DFT results

At the r2SCAN meta-GGA level, TbPtGa (Pnma) shows a volume-normalized absorption cross section of a small nanosphere in water (400–700 nm) of 21 μm²/μm³ and a volume-normalized absorption cross section of a small nanosphere in water (700–1350 nm) of 6.1 μm²/μm³. According to r2SCAN+U, Na₃Ni(AsO₄)(CO₃) (P2₁/m) has an average electron effective mass of 2.80 mₑ. According to r2SCAN meta-GGA, Cr₃Al (Pm3̄n) has a 450 nm reflectance of 49 %, a 550 nm reflectance of 49 %, a 633 nm reflectance of 48 % and a 650 nm reflectance of 48 %. At the r2SCAN+rVV10 level, Y₆PtAs₂Te₃ (C2/m) shows an E_f of -1.6 eV/atom. According to r2SCAN meta-GGA, SrPdAs (I4₁md) has a Drude plasma frequency of 3.69 eV, an rms Fermi velocity ⟨v_F²⟩^(1/2) of 5.59 ×10⁵ m/s, a resistivity–mean free path product (ρλ) of 20.4 ×10⁻¹⁶ Ω m², a lowest plasma frequency ωp of 3.30 eV, a max. plasma freq. of 3.88 eV and a product of resistivity and electron mean free path along the most favourable axis of 18.2 ×10⁻¹⁶ Ω m². At the r2SCAN+U level, Ca₂CrWO₆ (P1̄) shows a Js of 0.20 T. At the r2SCAN meta-GGA level, Ca₂BiIrO₈ (Cmmm) shows a mean net atomic charge of Ca from Bader analysis of 1.61 e, a mean net atomic charge of Bi from Bader analysis of 2.50 e, a mean net atomic charge of Ir from Bader analysis of 2.49 e and a mean net atomic charge of O from Bader analysis of -1.03 e. At the r2SCAN meta-GGA level, Ba4YBi3O12 (Im-3m) shows a mean net atomic charge of Ba from Bader analysis of 1.61 e, a mean net atomic charge of Y from Bader analysis of 2.20 e, a mean net atomic charge of Bi from Bader analysis of 2.35 e and a mean net atomic charge of O from Bader analysis of -1.31 e. According to r2SCAN meta-GGA, LaRh₂GeN (Cmcm) has an unscreened Drude ħω_p of 3.13 eV, a minimum Drude plasma frequency over polarization directions of 2.92 eV, a lowest volume plasmon energy Ep of 15.20 eV, a quasi-static Q_LSPR (−ε1/ε2) at 633 nm of 0.08, a solar-weighted absorptance of an optically thick sample of 43 % and a luminous transmittance T_lum for a 10 nm thin film of 30 %. At the r2SCAN meta-GGA level, the 119Sn Mössbauer spectrum of Pd7Cu4Sn (P-3m1) shows an isomer shift (IS) at the Sn site relative to CaSnO₃ or SnO₂ of 1.46 mm/s, a Sn quadrupole splitting of 0.34 mm/s, a Vzz at the Sn nucleus of -4.14 ×10²¹ V/m² and a Sn-site field-gradient asymmetry parameter of 0.00. At the r2SCAN meta-GGA level, Nb₁₄RhPt (Cmmm) shows a spectral width of the hyperbolic regime of 0.00 eV and a mean interband ε″ (800–2500 nm) of 69. According to r2SCAN meta-GGA, Mn₂NiIr₉ (P4/mmm) has a first-neighbor distance r(Ir–Ir) of 2.68 Å, a distance between the nearest manganese and iridium atoms of 2.68 Å and a distance between the nearest nickel and iridium atoms of 2.68 Å. According to r2SCAN+rVV10, Hg₃H₂As₂O₈ (C2/c) has an elastic constant C46 of -0.4 GPa. According to r2SCAN+U, KLuCoO₃ (Cmcm) has a spacing between the uppermost valence band and the next one of like spin of 0.17 eV. At the r2SCAN+rVV10 shifted to the HSE06 gap level, K₄OI₂ (I4/mmm) shows a n⊥c (λ = 589 nm) of 1.74 and a real part of the refractive index for E ∥ c at 589 nm of 1.76. According to r2SCAN+U, MgCr₂O₆ (Amm2) has an average electron effective mass of 2.60 mₑ. According to r2SCAN meta-GGA, TmPtAl (Pnma) has an occupation n_5d per Tm atom of 2.1, a mean energy of the filled thulium 5d states measured from the Fermi level of -3.02 eV, an occupation n_5d per Pt atom of 9.0, a mean energy of the filled platinum 5d states measured from the Fermi level of -4.14 eV, an occupation n_3p per Al atom of 2.3 and a mean energy of the filled aluminum 3p states measured from the Fermi level of -3.32 eV. At the r2SCAN meta-GGA level, tetragonal barium titanate (P4mm) shows an electron density-of-states effective mass of 1.3 mₑ, an effective density of states at the conduction band edge at room temperature of 3.8e+19 cm⁻³, an energy offset of the second conduction band from the first of 0.39 eV, a mh of 1.6 mₑ, a density of states effective mass of holes of 3.3 mₑ and a hole effective density of states (Nv) at room temperature of 1.5e+20 cm⁻³. At the r2SCAN+rVV10 shifted to the HSE06 gap level, C₉H₈F₇NSi (P1̄) shows a direct absorption edge (α = 1 μm⁻¹) of 4.06 eV, a calculated onset energy in excess of the band gap Eg of 0.18 eV, a direct absorption edge (α = 10 μm⁻¹) of 5.35 eV, an α_dir(589 nm) of 0.00 per μm and an ideal solar cell efficiency for a 0.5 μm thick absorber with direct absorption only of 0.0 %. According to r2SCAN shifted to the HSE06 gap, Rb₂KMg₂H₇ (I4/mmm) has a direct absorption edge (α = 1 μm⁻¹) of 4.64 eV, a calculated onset energy in excess of the band gap Eg of 0.23 eV, a direct absorption edge (α = 10 μm⁻¹) of 5.03 eV, an α_dir(589 nm) of 0.00 per μm and an ideal solar cell efficiency for a 0.5 μm thick absorber with direct absorption only of 0.0 %. At the r2SCAN shifted to the HSE06 gap level, Sr4NF5 (Immm) shows a direct absorption edge (α = 1 μm⁻¹) of 2.93 eV, a calculated onset energy in excess of the band gap Eg of 0.20 eV, a direct absorption edge (α = 10 μm⁻¹) of 4.27 eV, an α_dir(589 nm) of 0.00 per μm and an ideal solar cell efficiency for a 0.5 μm thick absorber with direct absorption only of 4.9 %. At the r2SCAN+U+rVV10 level, MnSb₂F₁₂ (P1̄) shows an avg. Bader vol. (Mn) of 9.9 Å^3, an avg. Bader vol. (Sb) of 8.3 Å^3 and an avg. Bader vol. (F) of 14.4 Å^3. According to r2SCAN meta-GGA, Bi2O(SO4)2 (P-1) has a ΔE(VB1–VB2) of 0.00 eV. According to r2SCAN meta-GGA, the 99Ru Mössbauer spectrum of Ru2AlSn (Fm-3m) has a ruthenium isomer shift referenced to metallic ruthenium of -0.63 mm/s and an electric quadrupole interaction parameter eQV_zz for ruthenium of 0.00 mm/s.